Simulation summary

Task: estimate the PBEsol result for the (010) surface of CuAl2 (Cmmm) (5.8 Å film).
Answer: work function 4.47 eV